Formula, Symmetry, Method, Remark, Result
tetragonal Sr4GeS5, I4/m, DFT-LDA, doubtful: it includes the strain energy of another functional's geometry, formation energy -2.01 eV atom⁻¹
tetragonal AgCo2SbTe4, I-42m, SevenNet-l3i5 (machine-learned potential), -, second-order elastic constant C11 46.37 GPa; second-order elastic constant C12 37.94 GPa; second-order elastic constant C13 45.30 GPa; second-order elastic constant C33 63.04 GPa; second-order elastic constant C44 -36.14 GPa
orthorhombic LaInHgS3, Cmcm, GGA-PBEsol, -, CBM effective mass 0.46 mₑ
rhombohedral AgBiS2, R3m, HSE, -, calculated direct band gap 2.625 eV